Crystal & Symmetry & Functional & Result \\
\hline
ZnY3 & No. 63 & DFT (r2SCAN) & states at the Fermi level 0.82 per eV per atom \\
NpTl3Rb2O6 & No. 12 & DFT (r2SCAN) & field gradient Vzz (Rb) 5.44 ×10²¹ V/m²; field gradient's asymmetry (Rb) 0.43; quadrupole coupling size (Rb) 17.6 MHz; highest NQR line (Rb) 9.05 MHz; field gradient Vzz (Np) -35.0 ×10²¹ V/m²; field gradient's asymmetry (Np) 0.17 \\
GaY3S & No. 11 & r²SCAN+rVV10 & plasma frequency 2.24 eV; rms Fermi velocity 3.17 ×10⁵ m/s; resistivity times mean free path 34.1 ×10⁻¹⁶ Ω m²; lowest plasma frequency 1.41 eV; highest plasma frequency 3.20 eV; resistivity times mean free path along best axis 17.9 ×10⁻¹⁶ Ω m² \\
SnSr4I4 & No. 12 & r²SCAN+rVV10 & mean Bader charge (Sr) 1.44 e; mean Bader charge (Sn) -2.38 e; mean Bader charge (I) -0.84 e \\
Sr2Rh2P & C2/c & DFT (r2SCAN) & permittivity at 633 nm (ε1) 3.3; permittivity at 633 nm (ε2) 18 \\
CrSeBr (chromium selenide bromide) & No. 156 & r²SCAN+rVV10 & mean spins with what they induce (Cr) 3 μB \\
Ca2BaTe3 & No. 164 & r²SCAN + spin-orbit coupling & valence spin splitting 0.00 meV; valence spin splitting coefficient α 0.00 eV Å; conduction spin splitting 0.00 meV; conduction spin splitting coefficient α 0.00 eV Å \\
NiCo4Nb & No. 216 & DFT (r2SCAN) & nearest neighbours (Co–Co) 2.33 Å; nearest neighbours (Co–Ni) 2.74 Å; nearest neighbours (Nb–Co) 2.74 Å \\
In3Zn3Hf2 & No. 47 & DFT (r2SCAN) & reflectance (450 nm) 58 %; reflectance (550 nm) 56 %; reflectance (633 nm) 55 %; reflectance (650 nm) 55 % \\
Pd7InP2 & I4/mmm & DFT (r2SCAN) & field gradient Vzz (In) -0.13 ×10²¹ V/m²; field gradient's asymmetry (In) 0.00; quadrupole coupling size (In) 2.44 MHz; highest NQR line (In) 0.406 MHz; field gradient Vzz (P) -0.08 ×10²¹ V/m²; field gradient's asymmetry (P) 0.00 \\
Tl2HgNpBr8 & P2/m & r²SCAN+rVV10 & formation energy -1.10 eV/atom \\
CsCl-type europium monoselenide & - & r²SCAN+rVV10 & mean Bader basin volume (Eu) 20.3 Å³; mean Bader basin volume (Se) 30.6 Å³ \\
Mo3BaTe3 & No. 176 & r²SCAN+rVV10 & states at the Fermi level 0.42 per eV per atom \\
PtTa2S6 & No. 12 & r²SCAN+rVV10 & calculated band gap 0.00 eV \\
SnHfSr2O6 & No. 14 & DFT (r2SCAN) & elastic constant (C46) 0.8 GPa \\
C14H9BrN4O & C2/m & r²SCAN+rVV10 & quadrupole coupling size (Br) 577 MHz; highest NQR line (Br) 289 MHz \\
Pd4TiZrHfAs4 & No. 6 & DFT (r2SCAN) & elastic constant (C46) 0.0 GPa \\
La4Rh2Pd5 & P2/m & DFT (r2SCAN) & elastic constant (C44) 16.3 GPa; elastic constant (C55) 16.4 GPa; elastic constant (C66) 18.1 GPa; elastic constant (C15) 2.4 GPa; elastic constant (C25) -1.9 GPa; elastic constant (C35) 0.1 GPa \\
NiZnCs2F6 & No. 166 & r²SCAN+U & formation energy -2.71 eV/atom \\
stannite MnCu2GeTe4 & - & r²SCAN+rVV10 shifted to the HSE06 gap & refractive index at long wavelengths 3.46; electronic permittivity 12.0; refractive index at 589 nm 3.08; birefringence at long wavelengths 0.214; birefringence at 589 nm 0.175; onset of direct absorption at 1 per μm 0.89 eV \\
Pt4NiLa2Si3 & No. 115 & DFT (r2SCAN) & hydrostatic bulk modulus 152 GPa \\
epsilon-silver vanadium oxide & No. 12 & DFT (r2SCAN) & distance to the next valence band 0.10 eV \\
Zn3AgPt4La2 & No. 115 & DFT (r2SCAN) & states at the Fermi level per eV per atom of its element (La 5d) 0.76; states at the Fermi level per eV per atom of its element (La 4f) 0.081; states at the Fermi level per eV per atom of its element (Pt 5d) 0.19; states at the Fermi level per eV per atom of its element (Ag 4d) 0.054; states at the Fermi level per eV per atom of its element (Zn 3d) 0.011 \\
AuMgSb & No. 216 & DFT (r2SCAN) & shear modulus 28.4 GPa; Young's modulus 76.0 GPa; Poisson ratio 0.34; density 8.38 g/cm³; hydrostatic bulk modulus 79.4 GPa; universal anisotropy index 0.80 \\
AgScLa & No. 129 & DFT (r2SCAN) & electrons per atom (filled shells, La 5d) 2.4; band centre from the Fermi level (filled shells, La 5d) -1.02 eV; electrons per atom (filled shells, La 4f) 0.1; band centre from the Fermi level (filled shells, La 4f) -1.18 eV; electrons per atom (filled shells, Sc 3d) 1.8; band centre from the Fermi level (filled shells, Sc 3d) -1.17 eV \\
Zn6Ni3Sr & No. 160 & DFT (r2SCAN) & absorption of a small sphere in water (400 to 700 nm) 15 μm²/μm³; absorption of a small sphere in water (700 to 1350 nm) 4.5 μm²/μm³ \\
Ni3MnLa2Sb4 & No. 115 & DFT (r2SCAN) & states at the Fermi level 0.35 per eV per atom \\
Gd3Sb5O12 & No. 217 & r²SCAN shifted to the HSE06 gap & refractive index at long wavelengths 2.13; electronic permittivity 4.53; refractive index at 589 nm 2.20; Abbe number 21; onset of direct absorption at 1 per μm 4.27 eV; calculated onset above band gap 0.02 eV \\
CrBiS3 & No. 11 & hybrid DFT (HSE06) & calculated band gap 1.12 eV \\
Cs3B6H12S4Br & No. 186 & DFT (r2SCAN) & shear modulus 8.4 GPa; Young's modulus 20.7 GPa; Poisson ratio 0.24; density 2.73 g/cm³; hydrostatic bulk modulus 13.1 GPa; universal anisotropy index 0.06 \\
Au2BaAsSe4 & No. 23 & r²SCAN+rVV10 & mean Bader charge (Ba) 1.51 e; mean Bader charge (Au) -0.05 e; mean Bader charge (As) 0.59 e; mean Bader charge (Se) -0.50 e \\
PtCaSr2Ba & No. 123 & DFT (r2SCAN) & mean Bader charge (Ba) 0.95 e; mean Bader charge (Sr) 1.09 e; mean Bader charge (Ca) -0.99 e; mean Bader charge (Pt) -2.15 e \\